Simulation summary

With DFT-PBEsol, we obtain for ZnCdSn2O6 [R3] (ε_[0001] = +3.6%, uniaxial) a calculated band gap Eg of 1.0 eV.
With DFT-r2SCAN, we obtain for TaWAs2 [Pmm2] (-1.5% [001] uniaxial strain, lateral dimensions fixed) a calculated band gap Eg of 0.0 eV.
With DFT-HSE06, we obtain for Sc2Sn2O7 [Fd-3m] a calculated band gap Eg of 4.4 eV.
Measurements on unstrained PbI2 (P-3m1) find a band gap of 2.32 eV (298 K, direct). Calculations on 2H-PbI2 ((0001) plane strained biaxially by +3%) with GW (G₀W₀@PBE) yield a calculated band gap Eg of 3.0 eV.
In experiments on CaSb2O6 (P-31m), the band gap is 3.6 eV (layered structure). With DFT-PBEsol, we obtain for rosiaite-type CaSb2O6 a calculated band gap Eg of 2.6 eV.
Calculations on GaAl2InO6 [Cm] (+2% biaxial strain in the (001) plane, other dimensions held) with HSE06@PBE yield a calculated band gap Eg of 3.6 eV.
With GLLB-SC, we obtain for GaAl5As6 [Cm] a calculated band gap Eg of 2.5 eV.
Calculations on HfGeO4 [P-4m2] (on the lattice of HfSnO4) with vdW-DF-C09 yield a calculated band gap Eg of 0.3 eV.